A gold-for-silver substitution in AgIn2Sc3 (P-3m1) (1 in every 6 substituted) was studied in DFT-HSE06, where its DOS within ~0.4 eV of EF equals 0.507 states/eV per atom. Within DFT-HSE06, the (10-10) facet of AlGdNi (P-62m) (film 5.9 angstroms in thickness) is found to have a DOS within ~0.2 eV of EF of 0.505 states/eV per atom, a spin polarization around the Fermi energy of 22.50 % and a largest atomic spin magnetic moment of 7.184 Bohr magnetons. A 2D form of INU (P4/nmm) (2-layer stack) was studied in HISS (remark: doubtful), where its electron affinity (EA) equals 3.3 eV. A (001) film of Co2Ni (about 10 Å thick ({100} on the underlying cubic axes)) was studied in HSEsol, where its vacuum work function equals 4.6 eV. The (0001) facet of Mo2Ti (P-3m1) (film 8.3 angstroms in thickness) was studied in PET-MAD-S 1.6 (machine-learned potential), where its surface energy γ equals 3.5 J/m^2. The (001) facet of Co2Ni2Pt (C2/m) (film 8.1 angstroms in thickness) was studied in PET-OMat-S (machine-learned potential), where its surface energy γ equals 2.5 J/m^2. Within DFT-HSE06, AgGa3Al (P63mc) (remark: doubtful) is found to have a DOS within ~0.4 eV of EF of 0.281 states/eV per atom. Within MACE-MPA-0 (machine-learned potential), Cu2LaSb2Sr (P-3m1) is found to have a GH of 32.01 GPa, a modulus of elasticity (Hill average) of 79.61 GPa, an elastic stiffness constant C11 of 110.3 GPa, an elastic stiffness constant C12 of 41.43 GPa, an elastic stiffness constant C13 of 28.91 GPa and an elastic stiffness constant C33 of 65.94 GPa.